Calculations on a neutral Be atom on Ga's site in clean GaAs(001)-β2(2×4) (2.55 nm² cell) with r2SCAN+rVV10 (remark: a carrier lies partly on the slab's underside) yield a mean length of the Be atom's bonds to the host (in the second atomic layer (a fourfold site)) of 2.32 Å, a mean length of the Be atom's bonds to the host (in the second atomic layer (a threefold site)) of 2.21 Å, a mean length of the Be atom's bonds to the host (in the fourth atomic layer) of 2.27 Å and an average Be–host bond length for Be in the sixth atomic layer of 2.26 Å.